Computed values

HSE06 on r2SCAN geometries gives an In atom (bonded to 4 O and 1 H; to 5 O without the defect; 2.22 Å from the defect) at an O vacancy holding two H (charge 0; as two H on metals; the missing O was bonded to 4 In; nearest metals In at 2.1 Å, In at 2.2 Å, In at 2.7 Å, In at 3.0 Å and In at 3.5 Å) in amorphous In-Zn oxide (In:Zn = 2:1) (remark: such values missed their lab check, which had only other elements; a learned potential made the glass; the structure isn't a minimum in HSE06) a quadrupole coupling C_Q of ¹¹⁵In of 197 MHz.
DFT (r2SCAN) gives an In atom (bonded to 5 O; 3.73 Å from the defect) at an O vacancy holding two H (charge +2; as one H on metal and a hydroxyl; the missing O was bonded to 3 Ga; nearest metals Ga at 1.6 Å, Ga at 2.1 Å, Ga at 2.7 Å, Ga at 2.9 Å and In at 3.4 Å) in InGaZnO4 (amorphous, quench rate = 3 K/ps) (remark: such values missed their lab check, which had only other elements; a learned potential made the glass; includes a lasting rearrangement of the glass) a quadrupole coupling C_Q of ¹¹⁵In of -220 MHz and a field-gradient asymmetry η of 0.38.
HSE06 on r2SCAN geometries gives an In atom (bonded to 5 O and 1 H; to 6 O without the defect; 1.98 Å from the defect) at an O vacancy holding one H (charge -1; as H on metal; the missing O was bonded to 2 In and 2 Zn; nearest metals Zn at 1.5 Å, In at 2.1 Å, In at 2.2 Å, Zn at 2.4 Å and In at 3.4 Å) in amorphous In-Ga-Zn-O (In:Ga:Zn = 2:1:1) (remark: such values missed their lab check, which had only other elements; a learned potential made the glass; it may ionize in a larger cell; metals trap two of the electrons, and in HSE06 such forms are almost never as stable as charge +1) a quadrupole coupling C_Q of ¹¹⁵In of -133 MHz.
r2SCAN with semicore states gives an In atom (bonded to 6 O at 2.08 to 2.38 Å) in amorphous In2O3 (defect-free, quenched sample 3) (remark: such values missed their lab check, which had only other elements; a learned potential made the glass) a quadrupole coupling C_Q of ¹¹⁵In of -136 MHz.
LAK on r2SCAN geometries gives an In atom (with a share of the trapped electrons; neighbours O at 2.08, 2.11 and 2.13 Å; nearest metal Zn at 2.63 Å; 3.43 Å from the defect) at interstitial H (charge -1; as a hydroxyl; nearest metals Zn at 2.3 Å, Zn at 2.3 Å, Zn at 2.5 Å, In at 2.7 Å and In at 3.1 Å) in amorphous In-Ga-Zn-O (In:Ga:Zn = 4:2:3) (remark: such values missed their lab check, which had only other elements; a learned potential made the glass; it may ionize in a larger cell; metals trap two of the electrons, and in HSE06 such forms are almost never as stable as charge +1) a quadrupole coupling C_Q of ¹¹⁵In of 172 MHz and a field-gradient asymmetry η of 0.89.
HSE06 on r2SCAN geometries gives an In atom (bonded to 6 O; 2.69 Å from the defect) at interstitial H (charge +1; as a hydroxyl; nearest metals In at 2.5 Å, In at 2.7 Å, In at 2.7 Å, Zn at 2.8 Å and Zn at 2.9 Å) in amorphous oxide of In and Zn in the atomic ratio 1:1 (remark: such values missed their lab check, which had only other elements; a learned potential made the glass; includes a lasting rearrangement of the glass; the sign means little, as η is near 1) a quadrupole coupling C_Q of ¹¹⁵In of 163 MHz.
LAK on r2SCAN geometries predicts that an In atom (bonded to 5 O at 2.02 to 2.20 Å) in amorphous In-Ga-Zn oxide (In:Ga:Zn = 2:2:1) (defect-free, quenched sample 6) (remark: such values missed their lab check, which had only other elements; a learned potential made the glass) has a quadrupole coupling C_Q of ¹¹⁵In of 126 MHz.
LAK on r2SCAN geometries gives an In atom (with a share of the trapped electrons; neighbours O at 2.07, 2.13, 2.20 and 2.22 Å; nearest metal Ga at 2.99 Å; 1.97 Å from the defect) at an O vacancy (charge 0; the missing O was bonded to 3 In; nearest metals In at 1.8 Å, In at 2.0 Å, In at 2.0 Å, Ga at 3.2 Å and In at 3.6 Å) in amorphous In-Ga oxide (In:Ga = 1:1) (remark: such values missed their lab check, which had only other elements; a learned potential made the glass) a quadrupole coupling C_Q of ¹¹⁵In of -210 MHz and a field-gradient asymmetry η of 0.29.
LAK on r2SCAN geometries predicts that an In atom (bonded to 5 O; to 6 O without the defect; 2.35 Å from the defect) at an O vacancy (charge +2; the missing O was bonded to 3 In and 1 Zn; nearest metals In at 2.3 Å, Zn at 2.5 Å, In at 2.7 Å, In at 3.2 Å and In at 3.3 Å) in amorphous oxide of In and Zn in the atomic ratio 1:2 (remark: such values missed their lab check, which had only other elements; a learned potential made the glass) has a quadrupole coupling C_Q of ¹¹⁵In of -252 MHz.
LAK on r2SCAN geometries predicts that an In atom (bonded to 6 O; 3.53 Å from the defect) at interstitial H (charge -1; as H on metal; nearest metals Zn at 1.7 Å, In at 1.9 Å, In at 2.8 Å, Zn at 3.0 Å and Zn at 3.2 Å) in amorphous In-Ga-Zn oxide (In:Ga:Zn = 3:1:2) (remark: such values missed their lab check, which had only other elements; a learned potential made the glass; usually not the lowest form at this charge; includes a lasting rearrangement of the glass) has a quadrupole coupling C_Q of ¹¹⁵In of 83 MHz.
r2SCAN with semicore states gives an In atom (bonded to 6 O at 2.12 to 2.30 Å) in amorphous oxide of In and Ga in the atomic ratio 3:1 (defect-free, melt-quenched sample 1) (remark: such values missed their lab check, which had only other elements; a learned potential made the glass) a quadrupole coupling C_Q of ¹¹⁵In of -121 MHz.
DFT (r2SCAN) predicts that an In atom (bonded to 5 O at 2.04 to 2.31 Å) in amorphous In-Ga-Zn oxide (In:Ga:Zn = 4:1:1) (defect-free, quenched sample 2) (remark: such values missed their lab check, which had only other elements; a learned potential made the glass) has a quadrupole coupling C_Q of ¹¹⁵In of -172 MHz and a field-gradient asymmetry η of 0.55.
LAK on r2SCAN geometries gives an In atom (bonded to 6 O and 1 H; to 6 O without the defect; 2.30 Å from the defect) at an O vacancy holding two H (charge 0; as two H on metals; the missing O was bonded to 4 In; nearest metals In at 2.1 Å, In at 2.2 Å, In at 2.6 Å, In at 2.6 Å and In at 3.5 Å) in amorphous oxide of In and Ga in the atomic ratio 2:1 (remark: such values missed their lab check, which had only other elements; a learned potential made the glass) a quadrupole coupling C_Q of ¹¹⁵In of -263 MHz.
LAK on r2SCAN geometries predicts that an In atom (bonded to 5 O and 1 H; to 5 O without the defect; 2.06 Å from the defect) at interstitial H (charge -1; as H on metal; nearest metals In at 1.8 Å, In at 2.1 Å, Ga at 2.9 Å, In at 3.0 Å and Ga at 3.4 Å) in amorphous In-Ga-Zn-O (In:Ga:Zn = 2:3:1) (remark: such values missed their lab check, which had only other elements; a learned potential made the glass; usually not the lowest form at this charge) has a quadrupole coupling C_Q of ¹¹⁵In of -238 MHz.
DFT (r2SCAN) predicts that an In atom (bonded to 5 O at 2.09 to 2.19 Å) in amorphous In-Ga-Zn-O (In:Ga:Zn = 1:3:2) (defect-free, melt-quenched sample 3) (remark: such values missed their lab check, which had only other elements; a learned potential made the glass) has a quadrupole coupling C_Q of ¹¹⁵In of 136 MHz and a field-gradient asymmetry η of 0.85.
LAK on r2SCAN geometries predicts that an In atom (bonded to 5 O; 3.12 Å from the defect) at interstitial H (charge +1; as a hydroxyl; nearest metals In at 2.5 Å, In at 2.8 Å, In at 2.9 Å, In at 3.1 Å and In at 3.1 Å) in amorphous In-Ga-Zn-O (In:Ga:Zn = 3:1:1) (remark: such values missed their lab check, which had only other elements; a learned potential made the glass) has a quadrupole coupling C_Q of ¹¹⁵In of 186 MHz.
LAK on r2SCAN geometries predicts that an In atom (bonded to 6 O at 2.13 to 2.30 Å) in amorphous In-Ga-Zn-O (In:Ga:Zn = 10:1:1) (defect-free, melt-quenched sample 3) (remark: such values missed their lab check, which had only other elements; a learned potential made the glass) has a quadrupole coupling C_Q of ¹¹⁵In of 161 MHz.
DFT (r2SCAN) predicts that an In atom (bonded to 6 O; 2.55 Å from the defect) at interstitial H (charge -1; as a hydroxyl; nearest metals Ga at 2.4 Å, Ga at 2.5 Å, In at 2.6 Å, Zn at 3.0 Å and In at 3.1 Å) in amorphous In-Ga-Zn oxide (In:Ga:Zn = 5:1:3) (remark: such values missed their lab check, which had only other elements; a learned potential made the glass; it may ionize in a larger cell; metals trap two of the electrons, and in HSE06 such forms are almost never as stable as charge +1; includes a lasting rearrangement of the glass) has a quadrupole coupling C_Q of ¹¹⁵In of -106 MHz and a field-gradient asymmetry η of 0.71.
LAK on r2SCAN geometries predicts that an In atom (bonded to 5 O at 2.08 to 2.24 Å) (the higher in coupling of 2 such) in amorphous In-Zn oxide (In:Zn = 5:1) (defect-free, quenched sample 2) (remark: such values missed their lab check, which had only other elements; a learned potential made the glass) has a quadrupole coupling C_Q of ¹¹⁵In of 283 MHz.